DFT results

W (space group Im-3m, cubic), chlorine interstitial at an edge dislocation with Burgers vector b = 1/2⟨111⟩, b = 1/2⟨111⟩, line direction ⟨112⟩, slip plane (110), defect spacing of 7.7 Å along the line; DFT (PBEsol); shortest interatomic distance to Cl at the core 2.3 Å; Löwdin atomic charge of Cl at the dislocation core 0.35 e; distance from the dislocation core center to the most stable site 1.7 Å; excess Voronoi cell volume at its preferred segregation site in the solute-free core 7.8 %